First-principles data

DFT-PBEsol predicts that In2Y4O (No. 139) has a shear modulus (Hill average) of 38.02 GPa, a Young's modulus (Hill average) of 97.08 GPa, an elastic constant C11 of 146.6 GPa, an elastic constant C12 of 45.76 GPa, an elastic constant C13 of 38.58 GPa and an elastic constant C33 of 117.5 GPa.
MACE-MPA-0+D3(BJ) (machine-learned potential) predicts that gallium orthoniobate (No. 119) has a shear modulus (Hill average) of 46.27 GPa, a Young's modulus (Hill average) of 127.3 GPa, an elastic constant C11 of 279.2 GPa, an elastic constant C12 of 146.5 GPa, an elastic constant C13 of 133.3 GPa and an elastic constant C33 of 193.4 GPa.
rigid-ion Morse (force field) gives Sc2Ca2O5 (No. 123) (remark: doubtful: the cell is unstable against strain in DFT) a shear modulus (Hill average) of 52.03 GPa, a Young's modulus (Hill average) of 138.3 GPa, an elastic constant C11 of 283.4 GPa, an elastic constant C12 of 158.1 GPa, an elastic constant C13 of 49.04 GPa and an elastic constant C33 of 196.2 GPa.
PET-OMAD-S (machine-learned potential) predicts that Ag2La2Sr2SeS5 (No. 8) has a shear modulus (Hill average) of 18.08 GPa, a Young's modulus (Hill average) of 46.98 GPa, a highest zone-centre vibration of the computed cell of 270.4 cm⁻¹, an energy of mixing from SrLaAgSe3 and SrLaAgS3 in the C2/m structure of 8.322 meV/atom, a Poisson's ratio (Hill average) of 0.299 and a longitudinal speed of sound in a polycrystal of 3.528 km/s.
DFT-PBEsol predicts that YTi2Rh3 (P4/mmm) has a shear modulus (Hill average) of 53.60 GPa, a Young's modulus (Hill average) of 144.7 GPa, an elastic constant C11 of 231.8 GPa, an elastic constant C12 of 119.2 GPa, an elastic constant C13 of 120.3 GPa and an elastic constant C33 of 267.0 GPa.
PET-OMat-S (machine-learned potential) predicts that Ga3In2P4As (No. 160) has a shear modulus (Hill average) of 36.23 GPa, a Young's modulus (Hill average) of 91.20 GPa, an elastic constant C11 of 113.8 GPa, an elastic constant C12 of 36.59 GPa, an elastic constant C13 of 33.19 GPa and an elastic constant C33 of 134.6 GPa.
MACE-MPA-0 (machine-learned potential) predicts that CuCrSe4 (No. 10) has a shear modulus (Hill average) of 19.28 GPa, a Young's modulus (Hill average) of 49.28 GPa, a highest zone-centre vibration of the computed cell of 228.4 cm⁻¹, a Poisson's ratio (Hill average) of 0.278, a longitudinal speed of sound in a polycrystal of 3.394 km/s and a transverse speed of sound in a polycrystal of 1.883 km/s.
PET-OMat-S (machine-learned potential) predicts that TiYB4 (No. 191) has a shear modulus (Hill average) of 200.1 GPa, a Young's modulus (Hill average) of 444.9 GPa, an elastic constant C11 of 483.5 GPa, an elastic constant C12 of 35.16 GPa, an elastic constant C13 of 81.32 GPa and an elastic constant C33 of 361.0 GPa.
MACE-MPA-0 (machine-learned potential) predicts that AgMgCa4 (No. 123) has a shear modulus (Hill average) of 12.92 GPa, a Young's modulus (Hill average) of 32.41 GPa, an elastic constant C11 of 40.41 GPa, an elastic constant C12 of 9.84 GPa, an elastic constant C13 of 17.19 GPa and an elastic constant C33 of 28.85 GPa.
PET-MAD-S 1.6 (machine-learned potential) gives NbTaAu2Ag4Se4S4 (No. 25) a shear modulus (Hill average) of 13.35 GPa, a Young's modulus (Hill average) of 33.88 GPa, a highest zone-centre vibration of the computed cell of 396.8 cm⁻¹, an energy of mixing from Ag4Au2TaNbS8 and Ag4Au2TaNbSe8 in the P-4m2 structure of -4.017 meV/atom, a Poisson's ratio (Hill average) of 0.269 and a longitudinal speed of sound in a polycrystal of 2.726 km/s.
GFN1-xTB (tight binding) gives CdBe3SeTe3 (No. 160) a shear modulus (Hill average) of 36.40 GPa, a Young's modulus (Hill average) of 93.01 GPa, an elastic constant C11 of 123.9 GPa, an elastic constant C12 of 38.14 GPa, an elastic constant C13 of 38.15 GPa and an elastic constant C33 of 153.5 GPa.
MACE-MPA-0 (machine-learned potential) gives K4Se3S (No. 156) a shear modulus (Hill average) of 8.44 GPa, a Young's modulus (Hill average) of 21.07 GPa, an elastic constant C11 of 30.36 GPa, an elastic constant C12 of 14.29 GPa, an elastic constant C13 of 5.81 GPa and an elastic constant C33 of 19.15 GPa.
PET-OMAD-S+D3(BJ) (machine-learned potential) predicts that LaSeO (No. 139) has a shear modulus (Hill average) of 23.93 GPa, a Young's modulus (Hill average) of 62.80 GPa, an elastic constant C11 of 115.7 GPa, an elastic constant C12 of 53.34 GPa, an elastic constant C13 of 20.08 GPa and an elastic constant C33 of 94.02 GPa.
PET-OMat-S (machine-learned potential) predicts that PdMnFe6B4 (No. 38) has a shear modulus (Hill average) of 102.8 GPa, a Young's modulus (Hill average) of 262.4 GPa, a highest zone-centre vibration of the computed cell of 536.4 cm⁻¹, an energy of mixing from Fe3MnB2 and Fe3PdB2 in the Fmm2 structure of -5.580 meV/atom, a Poisson's ratio (Hill average) of 0.277 and a longitudinal speed of sound in a polycrystal of 6.520 km/s.
DFT-PBEsol predicts that strontium monoselenide (No. 194) has a shear modulus (Hill average) of 26.67 GPa, a Young's modulus (Hill average) of 66.68 GPa, an elastic constant C11 of 73.80 GPa, an elastic constant C12 of 31.58 GPa and an elastic constant C13 of 22.40 GPa.
DFT-PBEsol gives BiLaLi2Te4 (No. 10) a shear modulus (Hill average) of 17.93 GPa, a Young's modulus (Hill average) of 45.61 GPa, a Poisson's ratio (Hill average) of 0.272, a longitudinal speed of sound in a polycrystal of 3.048 km/s and a transverse speed of sound in a polycrystal of 1.706 km/s.